DFT (LDA) predicts that the (11-20) surface of La3Te2S (space group P-3m1) (8.6 Å film) has a work function of 3.07 eV.